Calculated properties

CaZnCoF6 [P-31c] by HSE -> computed bandgap 5.15 eV
Ca3IrN3 [P63/m] by HSE -> computed lowest direct bandgap 0.34 eV, computed band gap with SOC 0.30 eV, computed lowest direct bandgap including spin-orbit interaction 0.44 eV
Gd2O2(CO3) [Cmcm] by HSE -> computed lowest direct bandgap 5.84 eV
ZnTi3C [Pm-3m] by r²SCAN -> interband part of Im ε(ω) at a photon energy of 3 eV 13, interband part of Im ε(ω) at a photon energy of 5 eV 9.8
Ni3Cr2B6 [Amm2] by r²SCAN -> K0 250 GPa
theta-Ni2Si [P63/mmc] by HSE -> computed bandgap 0.00 eV [experiment: Ni2Si (Pnma): band gap = 0 eV (metallic, no gap)]
Y2GeP [Cmcm] by r²SCAN -> electric field gradient Vzz at Ge -13.1 ×10²¹ V/m², germanium electric field gradient (EFG) asymmetry parameter 0.19, abs(CQ) for Ge 61.9 MHz, highest-frequency Ge NQR line 10.3 MHz, electric field gradient Vzz at P -1.70 ×10²¹ V/m², phosphorus electric field gradient (EFG) asymmetry parameter 0.23
V4CuLiO12 [C2] by r²SCAN -> effective mass of holes at 20° to the bc-plane normal 2.1 m₀, b-axis hole effective mass 3.0 m₀, hole band mass in a direction inclined at 20° to [001] 9.4 m₀
ZnInGaSe2S2 [P1] by r²SCAN -> hole band mass in a direction inclined at 18° to [001] 0.38 m₀, hole effective mass mh* at 18° from [100] 1.7 m₀, hole mass 20° off the (010) normal 5.9 m₀
IrYC [P42/mmc] by r²SCAN -> heat of formation -0.62 eV atom⁻¹
Co2Fr3Br8 [R-3m] by r2SCAN+U+rVV10 -> density of states at the Fermi energy 0.66 per eV per atom
Bi4Ag3ScBa2 [P-4m2] by r2SCAN+rVV10 -> heat of formation -0.57 eV atom⁻¹
Hf2ZrGeO8 [I-42m] by r²SCAN -> heat of formation -3.29 eV atom⁻¹
InAu6Ca [Pm-3] by r²SCAN -> n(Au 5d) per atom summed over filled states 9.8, centroid of the occupied Au 5d PDOS (EF = 0) -4.42 eV, n(In 5s) per atom summed over filled states 1.4, centroid of the occupied In 5s PDOS (EF = 0) -5.62 eV, n(In 5p) per atom summed over filled states 2.3, centroid of the occupied In 5p PDOS (EF = 0) -4.16 eV
Sn5Ca [P6/mmm] by r²SCAN -> reflectance at 450 nm 78 %, reflectance at 550 nm 80 %, reflectance at 633 nm 80 %, reflectance at 650 nm 80 %
C30H22Cl4CuN8O4 [P-1] by r2SCAN+rVV10 -> Pugh's ductility index (B/G) 1.84, longitudinal elastic wave velocity (vl) 3.75 km/s, transverse speed of sound 2.11 km/s, mean sound speed 2.35 km/s, θ_Debye 320 K, κ_min 0.93 W/mK
CuNi4Nb [F-43m] by r²SCAN -> K0 223 GPa
AlZnYGe2 [P3m1] by r²SCAN (remark: metallic, and in good metals electrons carry most of the heat) -> Pugh's ductility index (B/G) 1.68, longitudinal elastic wave velocity (vl) 5.19 km/s, transverse speed of sound 2.99 km/s, mean sound speed 3.32 km/s, θ_Debye 361 K, κ_min 0.83 W/mK
CsBi2Cl7 [Cmmm] by r2SCAN shifted to the HSE06 gap + spin-orbit coupling -> computed absorption onset relative to the band gap 0.09 eV, energy at which direct absorption first reaches 10 per micrometre 2.31 eV, coefficient of direct absorption for 589 nm light 0.00 per μm, limiting efficiency of a 0.5-micrometre-thick solar cell based on the direct absorption spectrum 19.2 %
Sn2Y4K2S11 [P4/ncc] by r2SCAN+rVV10 -> electric field gradient Vzz at Y -2.71 ×10²¹ V/m², yttrium electric field gradient (EFG) asymmetry parameter 0.70, electric field gradient Vzz at Sn 7.39 ×10²¹ V/m², tin electric field gradient (EFG) asymmetry parameter 0.62
zabuyelite (Li2CO3) [C2/c] by r²SCAN -> Bader partial charge averaged over Li sites 0.90 e, Bader partial charge averaged over C sites 2.37 e, Bader partial charge averaged over O sites -1.39 e
MnTiO3 [Pnma] by r2SCAN+U -> Weiss constant θ -101 K [experiment: MnTiO3 (I, R-3): Curie-Weiss temperature = -219 K (magnetic susceptibility)]
In4MgLaO8 [R3m] by r²SCAN -> interband part of Im ε(ω) at a photon energy of 3 eV 0.25, interband part of Im ε(ω) at a photon energy of 5 eV 1.1
Zr2CoNi [P21/m] by r²SCAN -> density of states at the Fermi energy 0.86 per eV per atom
PdGeO4 [C2/m] by r2SCAN+rVV10 -> rigidity modulus 57.6 GPa, Young's modulus (Y) 142 GPa, Poisson coefficient 0.23, density ρ 6.10 g/cc, hydrostatic bulk modulus 48.9 GPa, universal anisotropy index A^U 10
Sr2HfZrO6 [Fm-3m] by r2SCAN + spin-orbit coupling -> spin splitting ΔEVB 0.00 meV, VB spin-splitting coefficient α 0.00 eV Å, ΔSO (conduction band) 0.15 eV, SOC-induced conduction-band spin splitting 0.00 meV, k-linear conduction-band spin-splitting coefficient 0.00 eV Å
Pd8ScTe2 [Immm] by r²SCAN -> reflectance at 450 nm 51 %, reflectance at 550 nm 50 %, reflectance at 633 nm 52 %, reflectance at 650 nm 52 %
BiCu2Sc2 [P4/mbm] by r²SCAN -> DOS at the Fermi level (SOC included) 0.32 per eV per atom
Ga2ZnCu5 [I4/mmm] by r²SCAN -> volume 12.5 Å³/atom
TaO5P [Cc] by r2SCAN + spin-orbit coupling -> spin splitting ΔEVB 1 meV, SOC-induced conduction-band spin splitting 0.00 meV
CaLiNaBr4 [Imma] by r2SCAN+rVV10 -> electron DOS effective mass 0.67 m₀, effective density of states in the conduction band at 300 K 1.4e+19 per cm³, splitting between the lowest and second-lowest conduction bands 0.09 eV, hole mass 1.8 m₀, effective hole mass for density of states calculations 3.5 m₀, effective density of states in the valence band at 300 K 1.6e+20 per cm³
GaPt6Co [P4/mmm] by r²SCAN -> distance between the nearest cobalt and platinum atoms 2.74 angstrom, distance between nearest platinum atoms 2.74 angstrom, distance between the nearest platinum and gallium atoms 2.75 angstrom